Computed values

Co2SiO4 (space group Fd-3m), +0.8% biaxial strain in the (110) plane by DFT (r2SCAN) → calculated band-gap energy 0.00 eV
Fe6LuGe3Si3 (space group P-6m2, #187), no spin by DFT (PBEsol) → calculated band-gap energy 0.00 eV